Q: What does rev-vdW-DF2 give for the reaction Ru(tmm)(CO)3* + O* → Ru(CO)3* + CH2C(CH2)CH2O* on Ru(0001) precovered with 5.0 O per nm² (1.59 nm² cell, tmm: trimethylenemethane) (remark: the barrier may be too low, as DFT didn't follow the whole path; DFT didn't follow the whole path; the saddle is mainly another motion than the bond's breaking)?
A: The ruthenium-carbon distance in the activated complex (bond being broken) is 2.35 Å, the C-O separation at the saddle point for the nascent bond is 1.45 Å, the TS imaginary mode frequency with a frozen slab (absolute value) is 106 cm⁻¹, the net adsorbate charge at the transition state from Bader analysis is -1.49 e and the zero-point energy contribution to the forward activation barrier is -0.01 eV.